DFT results

Task: estimate the HSE06 on r2SCAN geometries result for an In atom (neighbours O at 2.07, 2.10, 2.11, 2.16, 2.20 and 2.48 Å; nearest metal Ga at 3.00 Å; 4.68 Å from the defect) at interstitial H (charge 0; as H on metal; nearest metals Zn at 1.8 Å, In at 2.4 Å, Zn at 2.5 Å, In at 2.9 Å and Ga at 3.2 Å) in a-InGaZnO4 (low density, 5.53 g/cc) (remark: a learned potential made the glass; this form is never the stable one in HSE06).
Answer: integrated s spin density within the atom's PAW sphere 0.001 electrons, on-site p spin magnetisation within the PAW radius 0.004 electrons and local d spin magnetization in the PAW sphere 0.002 electrons

Task: estimate the HSE06 on r2SCAN geometries result for an In atom (neighbours O at 2.03, 2.11, 2.14, 2.19 and 2.41 Å; nearest metal Ga at 3.18 Å; 4.86 Å from the defect) at an O vacancy (charge +1; the missing O was bonded to 2 Ga and 2 Zn; nearest metals Ga at 1.8 Å, Zn at 2.2 Å, Zn at 2.4 Å, Ga at 3.0 Å and Zn at 3.1 Å) in amorphous mixed oxide of indium, gallium and zinc in the atomic proportions 1:3:6 (remark: a learned potential made the glass; it may ionize in a larger cell; this form is never the stable one in HSE06).
Answer: integrated s spin density within the atom's PAW sphere 0.006 electrons, on-site p spin magnetisation within the PAW radius 0.002 electrons and local d spin magnetization in the PAW sphere 0.000 electrons